Calculated properties

Task: estimate the rev-vdW-DF2//r2SCAN+rVV10 result for the reaction Ti* + SiBr4(g) → [1 Si in Ti's place]* + TiBr4(g) at a top Ti atom (originally bonded to 5 O) on clean TiO2(110) (rutile) (1.15 nm² cell) (remark: not checked against measurements; sensitive to the slab's thickness).
Answer: reaction energy of the conversion -0.55 eV

Q: What does r2SCAN+rVV10 give for the reaction Cu* + HfCl4(g) → [1 Hf in Cu's place, with 3 Cl adsorbed]* + CuCl(g) at a top Cu atom (originally bonded to 1 O) on bare (111) facet of Cu2O (1.24 nm² cell) (remark: not checked against measurements; a state may be metastable)?
A: The reaction energy of the conversion is -1.41 eV.